First-principles data

Formula & Case & Functional & Remark & net Ru GPC at 300 °C [atoms/nm²] & net Ru GPC at 400 °C [atoms/nm²] \\
\hline
thermal ALD of Ru on Ru(0001) using RuOF$_{4}$ and CH$_{3}$OH & doses: 10 Pa for 2 s then 100 Pa for 10 s, with 5 s purges & a mean-field microkinetic model on r²SCAN+rVV10//rev-vdW-DF2 (worse than guessing on published processes) & this model missed its lab check; no growth of Ru, with solid RuO2 favoured; that may be false, as this functional puts deposition too far uphill; a gap in growth may be false, as a full layer can jam in the model & 0.00 & 0.00 \\